DFT results

crystal  space group  case  theory  remark  ΔHf [eV/atom]  experiment
Mg2TiGeO6  C2/m  1/1 superlattice  SCAN  doubtful: it includes the strain energy of another functional's geometry  -2.74  -
RbTlF2  Amm2  1/1 superlattice  r2SCAN+rVV10  -  -2.37  -
VWO4  P21/m  4 + 4 superlattice  DFT-PBEsol  -  -2.12  -
BaSbO3  C2/m  -  DFT-r2SCAN  -  -2.27  -
SrSe2Te  P-421m  -  DFT-HSE06  -  -1.07  -
rock salt NbC  Fm-3m  -  DFT-r2SCAN  -  -0.70  formation enthalpy = -33.2 kcal/mol (298 K)
ordered Mg0.5Cd0.5Te  C2/m  -  DFT-PBEsol  -  -0.52  -
Ti2Sn  P63/mmc  -  SevenNet-0 (machine-learned potential)  -  -0.39  -
WIr4  I4/m  -  r2SCAN-L  doubtful: it includes the strain energy of another functional's geometry  -0.17  -
MgSiN2  Cm  -  PET-OMAD-S+D3(BJ) (machine-learned potential)  -  -1.26  -
Pd4Si  Cmmm  -  RPA@r2SCAN  -  -0.44  -
ordered Hf0.5Zr0.5NiCuAl  P3m1  1/1 superlattice  DFT-r2SCAN  -  -0.52  -
alpha-AgGaO2  R-3m  -  DFT-HSE06  -  -1.28  -
ordered ZrSi0.5Ge1.5  Amm2  -  DFT-r2SCAN  -  -0.30  -
Li2YAg  F-43m  -  DFT-r2SCAN  -  -0.04  -
OsRuAl4  Pmc21  1/1 superlattice  revTPSS  doubtful: it includes the strain energy of another functional's geometry  -0.51  -
BaCo2GaAs  Cmme  2 + 2 superlattice  DFT-PBEsol  -  -0.40  -
Pt5Cd  Cmmm  -  SevenNet-0 (machine-learned potential)  -  -0.07  -
ZnCd5Se2Te4  P3m1  -  MS2  doubtful: it includes the strain energy of another functional's geometry  -0.44  -
ZnSiPSb  Cc  -  MACE-MPA-0 (machine-learned potential)  -  -0.12  -
ZrNbC  P3m1  1/1 superlattice  DFT-PBEsol  -  -0.57  -
CoCu3  I4/mmm  -  DFT-r2SCAN  -  0.12  -
Sc2NiRuGa2  Pmma  1/1 superlattice  DFT-HSE06  -  -0.66  -
LaCuAuGe2  I-4m2  -  DFT-r2SCAN  -  -0.62  -
Li2Au2SeS  Amm2  1 + 1 superlattice  DFT-PBEsol  -  -0.59  -
rock salt HfN  Fm-3m  -  rev-vdW-DF2  -  -2.07  formation enthalpy = -88.2 kcal/mol, or -1.91 eV/atom (B1, 298 K)
Ba4Cu3Ag3  P21/m  2/2 superlattice  DFT-PBEsol  -  -0.04  -
FePtNi  P-6m2  -  DFT-PBEsol  -  -0.10  -
TaRuCoPt  Pmmm  -  DFT-HSE06  doubtful: it includes the strain energy of another functional's geometry  -0.39  -
CoCuAuNi2  Pmn21  2/2 superlattice  DFT-PBEsol  -  0.11  -
CdTiO3  R3c  -  DFT-r2SCAN  -  -2.55  CdTiO3 (phase not stated): formation enthalpy = -2.5513 eV/atom (298 K)
PtSiGe  P4/nmm  1/1 superlattice  PET-OMAD-S (machine-learned potential)  -  -0.44  -